Simulation summary

Q: What does r²SCAN give for the (101) surface of FeIr3Ga2 in P4/mmm (8.5 Å film)?
A: The magnetic moment is 0.71 μ_B/atom.

Task: estimate the HSE06 result for the (100) facet of TaCo₃ in I4/mmm, #139 (t_film = 7.2 Å).
Answer: magnetic moment 1.15 μ_B/atom